- WSTe (Pm), under biaxial strain of +1% in the (001) plane: PBE0@PBE calculated VBM–CBM gap 1.46 eV
- FeCoNi₂B₂ (Fmm2): WC calculated VBM–CBM gap 0.00 eV
- Al₂GeSiO₇ (Cm): HSE06@PBE calculated VBM–CBM gap 5.31 eV
- NbW₃Se₈ (Imm2), -4.5% uniaxial deformation along [001]: optB88-vdW calculated VBM–CBM gap 0.00 eV
- ScIn₃O₆ (R3), under biaxial strain of +1.6% in the (0001) plane: PBE calculated VBM–CBM gap 1.91 eV
- AlB3N4 (P-6m2), at 6 GPa: HSE06 calculated VBM–CBM gap 3.25 eV
- CdI2-type SnSe₂, +2.25% uniaxial deformation along [112̄0]: PBE (remark: doubtful: the gap is so narrow that the bands may be crossed or inverted) calculated VBM–CBM gap 0.14 eV [expt.: SnSe2 (P-3m1): band gap = 1.0 eV (n-type)]
- ordered Sc₀.₇₅Ga₀.₂₅N (Pmmm): PW91 calculated VBM–CBM gap 0.47 eV
- ordered Sc₀.₅Al₀.₅N (P3m1), P = 4 GPa: HSE03 calculated VBM–CBM gap 4.26 eV
- PbSi₅C₂Ge₄ (Pm), constrained to the SnSi₅C₂Ge₄ lattice: PBEsol calculated VBM–CBM gap 0.00 eV
- SnSSe, two-dimensional structure: HSE06 calculated VBM–CBM gap 1.72 eV
- PbSiC2 (P63mc): GW (G0W0@PBE) calculated VBM–CBM gap 1.13 eV